Simulation summary

## gaseous nPrSH, name: 1-propanethiol
binary-encounter-Bethe (BEB) theory on G0W0 levels//ωB97X-D3(BJ) results
remark: not checked against measurements
⟨σ$_{ion}$ v⟩ for Maxwellian electrons at kT_e = 2 eV: 3.6e-16 m³/s
⟨σ$_{ion}$ v⟩ for Maxwellian electrons at kT_e = 3 eV: 2.8e-15 m³/s
⟨σ$_{ion}$ v⟩ for Maxwellian electrons at kT_e = 5 eV: 1.8e-14 m³/s
⟨σ$_{ion}$ v⟩ for Maxwellian electrons at kT_e = 10 eV: 9.4e-14 m³/s

## Zn$_2$SnO$_4$ (P$_{4122}$) with 6.25% of the Zn sites occupied by W (1.5×10²¹ cm⁻³), dopants: neutral and periodic, site neighbors: 6 O, lattice: undoped r2SCAN, site symmetry: 2, SOC: off
HSE06 on r2SCAN geometries results
remark: not checked against measurements
Fermi velocity relative to that of the undoped band, corrected for supercell zone folding: 1
spectral weight of the band crossing E$_F$ after unfolding: 97 %
W-projected weight of the band at E$_F$: 2.1 %
Fermi-surface band character from the original atom on the dopant site, before substitution: 1.1 %

## amorphous In-Ga-Zn oxide (In:Ga:Zn = 1:3:6), Ga atom (bonded to 4 O; 3.32 Å from the defect) at an O vacancy holding one H (charge -1; as H on metal; the missing O was bonded to 1 Ga and 3 Zn; nearest metals Zn at 1.5 Å, Ga at 1.7 Å, Zn at 2.0 Å, Zn at 2.3 Å and Ga at 3.4 Å)
HSE06 on r2SCAN geometries results
remark: such values missed their lab check; a learned potential made the glass; metals trap two of the electrons, and in HSE06 such forms are almost never as stable as charge +1
⁷¹Ga quadrupolar coupling constant C_Q: -13.0 MHz

## amorphous In-Ga-O with In:Ga = 2:1, O atom (of a hydroxyl; neighbours In at 2.11 Å (which has 5 O), Ga at 2.18 Å (5 O), In at 2.29 Å (5 O); H at 0.978 Å; 0.98 Å from the defect) at interstitial H (charge -1; as a hydroxyl; nearest metals Ga at 2.5 Å, In at 2.6 Å, In at 2.7 Å, Ga at 2.8 Å and In at 3.5 Å)
r2SCAN ΔSCF results
remark: a learned potential made the glass; it may ionize in a larger cell; metals trap two of the electrons, and in HSE06 such forms are almost never as stable as charge +1; without the cell's charged background, about 0.2 eV higher per unit of positive charge
O 1s core-level shift (CLS) from the mean O binding energy in the pristine film: 1.55 eV

## gas-phase reaction MoO(CH$_3$O)Cl$_3$ + CH$_3$OH → MoO(CH$_3$O)$_2$Cl$_2$ + HCl
r2SCAN-D4//ωB97X-D3(BJ) results
remark: the same calculation in ωB97M-V missed its lab check on transition metals' reaction enthalpies
enthalpy change of the reaction at 298 K: -31.9 kJ/mol

## Q³ α-cristobalite SiO$_2$(101) surface (4.9 SiOH nm⁻²), gain peak (mostly the umbrella of CH3 bonded to N) in the infrared difference spectrum (after less before, reacting groups only, field normal to the surface, 20 cm-1 line width) of the step O-H* + Mo(NMe2)4 → O-Mo(NMe2)3* + HNMe2, cell area 1.6 nm²
r2SCAN+rVV10 results
remark: not checked against measurements; the product may have lower forms
ΔI$_{IR}$ gained per cell (equal-height single line): 1.4 km/mol

## non-crystalline In–Ga–Zn oxide with [In]:[Ga]:[Zn] = 3:2:1, In atom (bonded to 6 O; 3.62 Å from the defect) at an O vacancy holding one H (charge -1; as H on metal; the missing O was bonded to 2 In, 1 Ga and 1 Zn; nearest metals Ga at 1.9 Å, Zn at 2.1 Å, In at 2.2 Å, In at 2.4 Å and In at 3.6 Å)
HSE06 on r2SCAN geometries results
remark: such values missed their lab check, which had only other elements; a learned potential made the glass; it may ionize in a larger cell; metals trap two of the electrons, and in HSE06 such forms are almost never as stable as charge +1
indium-115 quadrupolar coupling C_Q: 276 MHz

## gas-phase ion-pair formation e⁻ + MgCp(CF3) → MgCp⁺ + CF3⁻ + e⁻
B2GP-PLYP-D3(BJ)//ωB97X-D3(BJ) results
remark: not checked against measurements
thermochemical threshold at 0 K: 7.84 eV

## the reaction Ta(CH3O)5(NH)* → Ta(CH3OH)(CH3O)4N* on N-terminated ε-TaN(10-11)
rev-vdW-DF2 results
N-H bond length in the transition state (breaking bond): 1.37 Å
length of the forming O-H bond in the transition state: 1.16 Å
magnitude of the imaginary frequency at the transition state in the rigid-slab approximation: 1142 cm-1
net atomic Bader charges summed over the adsorbate in the transition state: -1.48 e
E$_{ZPE}$(TS) − E$_{ZPE}$(IS): -0.12 eV

## β-Si3N4(0001) with 6.0 NH2 and 6.0 NH per nm², Ta atom (in a molecule with no bond to the surface; bonded to 5 N) of intact adsorbed Ta(NMe2)5, coverage 0.67 per nm²
r2SCAN ΔSCF on r2SCAN+rVV10 geometries results
remark: not checked against measurements; less sure for a transition metal in a compound
Ta 4f7/2 core-level binding-energy shift relative to Ta with 5 N neighbours in gaseous PDMAT: -0.74 eV
initial-state part of the Ta 4f7/2 shift (relative to Ta bonded to 5 N in gaseous Ta(NMe2)5): -0.09 eV
final-state (screening) part of the Ta 4f7/2 shift (relative to Ta bonded to 5 N in gaseous Ta(NMe2)5): -0.65 eV

## gaseous MoCp(NH2), name: amido(cyclopentadienyl)molybdenum
G0W0@ωB97X-D3(BJ)//ωB97X-D3(BJ) results
remark: not checked against measurements
electron binding energy of occupied level 1, numbered downward from the highest with degenerate levels taken together: 5.9 eV
electron binding energy of occupied level 2, numbered downward from the highest with degenerate levels taken together: 6.7 eV
electron binding energy of occupied level 3, numbered downward from the highest with degenerate levels taken together: 6.8 eV
electron binding energy of occupied level 4, numbered downward from the highest with degenerate levels taken together: 7.0 eV
electron binding energy of occupied level 5, numbered downward from the highest with degenerate levels taken together: 8.9 eV
electron binding energy of occupied level 6, numbered downward from the highest with degenerate levels taken together: 9.3 eV

## Sr atom inserted into amorphous Si$_2$N$_2$O, charge state q = 0, arithmetic mean over cells
DD-PBE0 on r2SCAN geometries results
remark: not checked against measurements; a learned potential made the glass; the guest binds to a flaw of the glass in some cells; a lower path may be missing; the glass settles at the lowest site, which raises the barrier
diffusion barrier for 10 Å of travel starting at the global-minimum site: 4.24 eV

## Se-substituted polar orthorhombic HfO$_2$ (Pca2_1) with Se on 3.12% of the anion sites, mechanically free, Hf$_{32}$O$_{62}$Se$_2$ cell, monodomain, long axis as 1, polarization as 3, sign of P taken from the fluorite reference
r2SCAN+rVV10 results
clamped-ion piezoelectric constant e33: 0.54 C/m2
internal-strain contribution to the piezoelectric constant e33: -2.18 C/m2
clamped-ion elastic stiffness constant c33: 421 GPa

## amorphous Hf0.5Zr0.5O2 on amorphous SiO2, O atom (bonded to 2 Hf at 2.05 to 2.21 Å and 2 Zr at 2.14 to 2.83 Å; 4.9 Å from the defect's centre; 2.8 Å into the amorphous Hf0.5Zr0.5O2 from the interface) at an O vacancy (charge +2; 5.6 Å into the amorphous Hf0.5Zr0.5O2 from the interface) in a stack
PBEsol ΔSCF on HSE06 geometries results
remark: atoms' shifts narrowly missed their lab check; one small model of the interface; includes a wider rearrangement of the stack
E$_B$ − ⟨E$_B$⟩ for O 1s (average taken inside the amorphous Hf$_{0.5}$Zr$_{0.5}$O$_2$ without the defect): 0.08 eV
initial-state (IS) core-level shift ΔE$_{IS}$ of O 1s, with the mean binding energy inside the defect-free amorphous Hf$_{0.5}$Zr$_{0.5}$O$_2$ taken as zero: 0.06 eV
ΔBE(O 1s), final-state component, w.r.t. avg. BE inside defect-free a-Hf$_{0.5}$Zr$_{0.5}$O$_2$: 0.02 eV

## Ga vacancy near the pseudomorphic Al$_{0.25}$Ga$_{0.75}$N/GaN(0001) interface, 1.6 Å into the GaN from interface 2, the N face, (000-1), of GaN against Al0.25Ga0.75N, at a site bonded to 4 N, Fermi level at the VBM of GaN, against α-Ga
r²SCAN results
remark: one site in one model; not checked against measurements
E$_f$ (q = 0): 7.47 eV
E$_f$ (q = -1): 8.38 eV
E$_f$ (q = -2): 9.71 eV
E$_f$ (q = -3): 11.46 eV

## gas-phase dissociative ionization e⁻ + TeH(SMe) → TeH + SMe⁺ (rearranged) + 2 e⁻
CCSD(T)//ωB97X-D3(BJ) results
remark: not checked against measurements
thermochemical threshold at 0 K: 9.90 eV

## non-crystalline In–Ga–Zn oxide with [In]:[Ga]:[Zn] = 1:4:1, O atom (bonded to 1 In and 2 Ga; 3.96 Å from the defect) at interstitial H (charge -1; as a hydroxyl; nearest metals Ga at 2.5 Å, Zn at 2.7 Å, In at 2.7 Å, Ga at 3.0 Å and In at 3.0 Å)
r²SCAN results
remark: such values missed their lab check; a learned potential made the glass; it may ionize in a larger cell; metals trap two of the electrons, and in HSE06 such forms are almost never as stable as charge +1; includes a lasting rearrangement of the glass
¹⁷O QCC (C_Q): 2.91 MHz
electric field gradient asymmetry parameter: 0.12

## Al-terminated Al$_3$Ta(110) with adsorbed Al(N(CH$_3$)$_2$)2(CH$_3$)
detailed balance with unit sticking on rev-vdW-DF2 results
remark: this method missed its lab check on binding energies
log10 of the desorption rate constant in s⁻¹ at 400 °C: -0.6

## baddeleyite (O$_2$Zr), $\mathrm{N_{O}}$–$\mathrm{Ge_{Zr}}$, +1 charge state, on the oxygen site with 3 zirconium neighbors between 2.05 and 2.16 Å
r²SCAN results
QTAIM charge of a single Zr atom 3.1 Å away from the defect centre: 2.65 e
average Bader charge of 2 O atoms 3.1 Å from the defect center: -1.33 e
QTAIM charge of a single Zr atom 3.3 Å away from the defect centre: 2.62 e
QTAIM charge of a single O atom 3.3 Å away from the defect centre: -1.35 e
average Bader charge of 2 O atoms 3.5 Å from the defect center: -1.35 e
QTAIM charge of a single O atom 3.6 Å away from the defect centre: -1.30 e

## the reaction CH3CH2OH* → CH2CH2OH* + H* on Ir(111) precovered with 2.5 Me-amd per nm², 1.61 nm² cell, Me-amd: N,N'-dimethylacetamidinate
RPBE//rev-vdW-DF2 results
remark: not checked against measurements
reaction energy at infinite separation of the adsorbed species: 0.94 eV

## amorphous In-Zn oxide (In:Zn = 1:3), defect-free, quenched sample 6
LAK ΔSCF on r2SCAN geometries results
remark: such values missed their lab check; a learned potential made the glass
shift in the average binding-energy separation (O 1s minus In 3d) with respect to crystalline In$_2$O$_3$: -0.12 eV
shift in the average binding-energy separation (O 1s minus Zn 2p) with respect to crystalline ZnO: -0.46 eV

## AlCTi$_2$ (space group P6$_3$/mmc), bound P–vacancy pair, with the vacancy on the Ti site,, P coordinated by 5 Ti and 7 Al, one Al displaced from its site onto the Ti sublattice, vacancy formation energy included, P from PH$_3$ with H$_2$ as by-product, removed Ti referenced to elemental Ti
PBEsol on rescaled r2SCAN geometries results
remark: not checked against measurements
solution energy without ZPE correction: 1.02 eV
ZPE-corrected solution energy (ZPE from r2SCAN): 0.81 eV

## CTi (space group Fm$\bar{3}$m), Na diffusing interstitially
RPBE on r2SCAN geometries results
remark: not checked against measurements
3D migration barrier: 3.31 eV
solution energy at the highest saddle point, relative to bulk Na: 10.38 eV
true interstitial energy above the ground-state configuration on a host lattice site: 2.74 eV
E$_m$ for the direct interstitial mechanism, solute never residing on a host site: 0.69 eV

## zinc-blende CdTe, $\mathrm{Sc_{Cd}}$, optimal growth conditions for doping, Sc at -2.06 eV and Cd at 0 eV on a chemical-potential scale where the pure elements are 0
r2SCAN+rVV10 with HSE06 band edges results
remark: not checked against measurements
formation energy at the VBM for charge state +1: -0.25 eV
defect formation energy with E$_F$ halfway between the VBM and CBM: 0.53 eV